{"formula": "SrLaCoH6", "sg": "F-43m", "case": "(110) surface, 10.3 Å slab", "xc": "PET-OMat-S (machine-learned potential)", "surface energy [J/m²]": 0.58}
{"formula": "AgIn5", "sg": "Cmmm", "case": "(010) surface, 19.6 Å slab", "xc": "DFT-r2SCAN", "remark": "doubtful", "density of states within about 0.2 eV of the Fermi level [states/eV per atom]": 0.360}
{"formula": "YZrGe", "case": "thin film exposing the (100) face, thickness t ≈ 8 Å (ordered-cell indices), La substitution at the outermost Y sites", "xc": "DFT-PBEsol", "mean distance to the nearest neighbour [Å]": 2.859, "height between the outermost atoms [Å]": 6.496, "distance from a replaced site to the nearest atom of the rest of the film [Å]": 3.012}
{"formula": "Fe3Co5", "sg": "P4mm", "case": "Mn atom occupying a Fe lattice site (site 1 of 3), 1 out of 12", "xc": "MACE-MPA-0 (machine-learned potential)", "substitution energy [eV]": 0.17}
{"formula": "Hf3VS2Se6", "sg": "Cm", "xc": "HISS", "magnetic moment [μB per atom]": 0.15}
{"formula": "Cd2ZnTe3", "sg": "P1", "xc": "WC", "calculated widest gap near the Fermi level [eV]": 0.698, "calculated gap between filled and empty levels [eV]": 0.698}
{"formula": "Ga2Si2O7", "sg": "P21/c", "xc": "r2SCAN+D3(BJ)", "remark": "doubtful", "hole mass (harmonic mean over directions) [m_e]": 4.794}
{"formula": "NaSrCuF6", "sg": "P312", "case": "neutral interstitial Ar, 27-atom host supercell, chemical potentials taken from the elemental phases", "xc": "DFT-HSE06", "remark": "doubtful: it includes the strain energy of another functional's geometry", "formation energy [eV]": 1.66}
{"formula": "PbB2Se4", "sg": "I422", "case": "(100) surface, 3.7 Å film", "xc": "DFT-r2SCAN", "electron affinity [eV]": 4.44}
{"formula": "In2Al2AsSb3", "sg": "P1", "xc": "PET-OMAD-S+D3(BJ) (machine-learned potential)", "bulk modulus [GPa]": 53}
{"formula": "Fe5SiGe2", "sg": "I4/mmm", "xc": "MACE-MPA-0 (machine-learned potential)", "formation energy [eV per atom]": -0.11}
{"formula": "Y3Co2Sn3", "sg": "P-1", "case": "Bi atom occupying a Sn lattice site (3-fold site), 1 out of 12", "xc": "DFT-HSE06", "density of states within about 0.4 eV of the Fermi level [states/eV per atom]": 0.446}
{"formula": "Hf2NbS3Te3", "sg": "P3m1", "case": "Ta substituting for Nb, 1 in 4", "xc": "optB86b-vdW", "remark": "doubtful: it includes the strain energy of another functional's geometry", "substitution energy [eV]": 0.14}
{"formula": "RbBiF6", "sg": "R-3", "case": "(11-20) surface, 11.7 Å slab", "xc": "r2SCAN+SOC", "electron affinity [eV]": 6.26}
{"formula": "CoCu6", "sg": "R-3m", "xc": "PBEsol+DMFT", "largest lasting moment of a d shell in the paramagnet [μB]": 0.975, "largest instantaneous moment of a d shell [μB]": 1.640, "mass enhancement of the quasiparticles": 2.383}
{"formula": "RhBi4", "sg": "C2/m", "case": "neutral interstitial N, rhodium-rich, 30 atoms/cell", "xc": "r2SCAN+rVV10", "remark": "doubtful: it includes the strain energy of another functional's geometry", "formation energy [eV]": 1.92}